With r2SCAN+rVV10, we obtain for the ligand transfer F* + SiCl4 → Cl* + SiFCl3, which hands Cl to a top Zr atom (originally bonded to 6 F; already with 1 Cl in place of as many F) on (100) surface of β-ZrF4 (cell area 1.54 nm²) a chlorine-zirconium distance in the transition-state geometry, for the bond that forms of 2.70 Å, a silicon-fluorine distance in the transition-state geometry, for the bond that forms of 1.84 Å, a r(Si-Cl) at the TS, bond broken of 2.36 Å and a lower bound on the magnitude of the transition-state imaginary frequency of 69 1/cm.